Simulation summary

Compound & Functional & Remark & Standard deviation across sites adjoining voids of the lowest barrier height ΔE‡ for one-step relocation of N$_2$ (net charge 0) [eV] \\
\hline
N$_2$ interstitial in amorphous In-Zn oxide with a cation ratio of In:Zn = 1:3 & DD-PBE0 & a learned potential made the glass; not checked against measurements; a lower hop is often missed; one hop doesn't show how mobile it is; the sites that gave a value needn't be typical & 0.37 \\